According to r2SCAN, He bound to the Si vacancy in titanium monosilicide [Pnma] (He coordinated by 3 Ti) (remark: not checked against measurements) has a binding energy of interstitial He to the vacancy (positive if they attract, without zero-point energy) of 2.91 eV and a binding energy of interstitial He to the vacancy (positive if they attract, with zero-point energy) of 2.92 eV.

At the r2SCAN level, He bound to the Al vacancy in cobalt aluminide [Pm-3m] (He with 8 Co and 6 Al neighbors) (remark: not checked against measurements; run without spin, though r2SCAN would give the crystal moments) shows a binding energy of interstitial He to the vacancy (positive if they attract, without zero-point energy) of 3.84 eV and a binding energy of interstitial He to the vacancy (positive if they attract, with zero-point energy) of 3.84 eV.